Computed values

crystal; space group; case; theory; remark; result
quartz (silicon(IV) oxide); P3221; (N_O + H_i) complex, charge -1, spin 1/2, about C1 symmetry, nucleus: O with 2 Si at 1.60 to 1.69 Å, 2.87 Å from the atom with the most spin; HSE; this charge is never the stable one; "isotropic ¹⁷O hyperfine coupling a -119 MHz; axial ¹⁷O hyperfine coupling b (A∥ = a + 2b) -12.9 MHz; quadrupole coupling eQVzz/h of ¹⁷O -4.67 MHz; field-gradient asymmetry η 0.60; net spin on the atom (in its Voronoi cell) 0.098 electrons; net s spin on the atom (in its PAW sphere) 0.013 electrons"
m-hafnium(IV) oxide; -; point defect H_i, charge 0, spin 1/2, about C1 symmetry, nucleus: O with 4 Hf at 2.14 to 2.26 Å, 2.47 Å from the atom with the most spin; PBEsol on HSE06 geometries; this charge is never the stable one; "isotropic ¹⁷O hyperfine coupling a -6.65 MHz; axial ¹⁷O hyperfine coupling b (A∥ = a + 2b) -4.55 MHz; net spin on the atom (in its Voronoi cell) 0.027 electrons"